Simulation summary

We ran r²SCAN on InGa4Al (C2/m, no. 12) and found that its absorption of a small sphere in water (400 to 700 nm) is 7.4 μm²/μm³ and its absorption of a small sphere in water (700 to 1350 nm) is 2.4 μm²/μm³.